MgAl2As2Se in No. 44 was studied in r²SCAN+rVV10, where its rigidity modulus equals 31 GPa and its elastic modulus equals 81 GPa.
the copper silver phosphide CuAgP4 in No. 14 was studied in PBEsol, where its atomic volume equals 16.9 Å3/atom.
the AuSbTe(001) surface in No. 19 was studied in r²SCAN+rVV10, where its valence band maximum below the vacuum level equals 4.96 eV.
Within r2SCAN, the sodium strontium oxide Na3SrO in No. 129 is found to have a ΔHf of -1.15 eV/atom.
zinc-blende ZnPo (temperature: 300) was studied in r²SCAN+rVV10, where its κL,c(300 K) from DFT (r2SCAN) + phonon BTE equals 10.84 W m⁻¹ K⁻¹.
Within r2SCAN, the promethium palladium arsenide Pm3Pd20As6 in No. 225 is found to have an atomic volume of 16.9 Å3/atom.
SiC in No. 166 was studied in HSE06, where its computed min. direct gap equals 2.71 eV. Measurements on SiC (3C, F-43m) find a smallest direct gap of 6.0 eV (298 K).
Within HSE06 with independent particles, at long wavelengths, PbCm2S4 in No. 122 (wavelength: 193) is found to have a zero-frequency refractive index n(0) from HSE06 bands in the IPA of 2.88 and a static birefringence Δn (HSE06, IPA) of 0.038.
the barium manganese oxide Ba7Mn4O15 in No. 14 was studied in r²SCAN+U, where its rigidity modulus equals 54 GPa and its elastic modulus equals 139 GPa.
Within PBEsol, the niobium beryllium silicide Nb5BeSi2 in No. 140 is found to have a rigidity modulus of 93 GPa and an elastic modulus of 241 GPa.
the manganese niobium telluride MnNbTe in No. 216 (wavelength: 589) was studied in HSE06 with independent particles, at long wavelengths, where its zero-frequency refractive index n(0) from HSE06 bands in the IPA equals 4.54 and its static birefringence Δn (HSE06, IPA) equals 0.000.
the nickel platinum oxide NiPtO3 in No. 161 (temperature: 300) was studied in Boltzmann equation in the hybrid HSE06, where its HSE06-BTE average phonon linewidth normalized by frequency at 300 K equals 0.73 % and its coherence (tunnelling) conductivity normalised to total κL at 300 K (HSE06 + BTE) equals 0.52 %.